Ru thermal ALD on the Ru(0001) surface with Ru(acac)3 as the precursor and Zn(C2H5)2 as the co-reactant, doses: 10 Pa for 2 s then 100 Pa for 10 s, with 5 s purges, acac: acetylacetonate | a mean-field microkinetic model on RPBE//rev-vdW-DF2 (worse than guessing on published processes) (remark: this model missed its lab check; the model has no sink for the precursor's carbon, so any that stays limits growth; no growth of Ru, with solid C favoured; that may be false, as this functional puts deposition too far uphill) | net growth per cycle (GPC) of Ru at 100 °C: 0.00 atoms/nm² | net growth per cycle (GPC) of Ru at 200 °C: 0.00 atoms/nm² | net growth per cycle (GPC) of Ru at 300 °C: 0.00 atoms/nm² | net growth per cycle (GPC) of Ru at 400 °C: 0.00 atoms/nm²
thermal ALD of RuSi with RuCl4 as the first precursor and SiHCl3 then H2 as co-reactants on the Ru/Si-terminated (110) face of CsCl-structured RuSi, doses: 10 Pa for 2 s then 100 Pa for 10 s then 100 Pa for 10 s, with 5 s purges | a mean-field microkinetic model on rev-vdW-DF2 (worse than guessing on published processes) (remark: this model missed its lab check; growth from the precursor alone may be false; some by-products' volatility is assumed; self-limited growth) | net growth per cycle (GPC) of Ru at 200 °C: 2.9 atoms/nm² | net growth per cycle (GPC) of Si at 200 °C: 2.9 atoms/nm²